{"compound": "ordered ZrS0.25Se1.75", "space_group": "No. 6", "method": "r2SCAN+D3(BJ)", "theoretical density [g/cm^3]": 5.215, "average nearest-neighbour interatomic distance [Å]": 2.656, "lattice parameter along the a axis [Å]": 6.529, "b lattice parameter [Å]": 3.771, "unit-cell parameter c [Å]": 12.28, "lattice angle β of the conventional cell [°]": 90.03}
{"compound": "TaPtS4", "space_group": "P2/m", "method": "PBE+D3(BJ)", "theoretical density [g/cm^3]": 7.317, "average nearest-neighbour interatomic distance [Å]": 2.428, "lattice parameter along the a axis [Å]": 5.477, "b lattice parameter [Å]": 3.497, "unit-cell parameter c [Å]": 5.975, "lattice angle β of the conventional cell [°]": 90.47}